Simulation summary

- Ni4MnVO8 in Imm2: PBE+U lattice constant a 6.005 Å, lattice constant b 6.049 Å, lattice constant c 8.202 Å
- cubic cobalt indium germanide Co21In2Ge6 in Fm-3m: PBE lattice constant a 11.43 Å
- orthorhombic ordered Na2AuSb0.5As0.5 in Amm2, -1.5% isotropic strain within the (100) plane: PBE lattice constant a 6.026 Å, lattice constant b 9.022 Å, lattice constant c 7.205 Å, density 5.787 g/cm³, mean distance to the nearest neighbour 2.803 Å, shortest distance from Au to its first shell of neighbours 2.525 Å
- orthorhombic ordered InP0.4As0.6 in Imm2, +1.5% isotropic strain within the (010) plane: r2SCAN lattice constant a 4.327 Å, lattice constant b 21.11 Å, lattice constant c 6.110 Å, density 5.120 g/cm³, mean distance to the nearest neighbour 2.603 Å, shortest distance from In to its first shell of neighbours 2.573 Å
- trigonal cadmium manganese selenide CdMn3Se4 in P3m1, +0.8% isotropic strain within the (0001) plane: PBE lattice constant a 4.288 Å, lattice constant c 13.61 Å, density 4.546 g/cm³, mean distance to the nearest neighbour 2.579 Å, shortest distance from Se to its first shell of neighbours 2.549 Å, longest distance from Se to its first shell of neighbours 2.686 Å
- monoclinic ordered Sc0.5In0.5N in C2/m, -0.8% isotropic strain within the (001) plane: PBE lattice constant a 10.73 Å, lattice constant b 3.244 Å, lattice constant c 5.671 Å, density 6.393 g/cm³, mean distance to the nearest neighbour 2.267 Å, shortest distance from Sc to its first shell of neighbours 2.237 Å
- SnPbGe2Si16 in Pm, +3% biaxial strain in the (001) plane: PBE lattice constant a 7.035 Å, lattice constant b 4.123 Å, lattice constant c 16.24 Å, density 3.276 g/cm³, mean distance to the nearest neighbour 2.407 Å, shortest distance from Ge to its first shell of neighbours 2.433 Å
- hexagonal ordered Ta0.5Nb0.5C in P-6m2, +0.8% isotropic strain within the (0001) plane: LDA lattice constant a 3.691 Å, lattice constant c 4.355 Å, density 9.627 g/cm³, mean distance to the nearest neighbour 2.131 Å, shortest distance from C to its first shell of neighbours 2.131 Å, longest distance from C to its first shell of neighbours 2.178 Å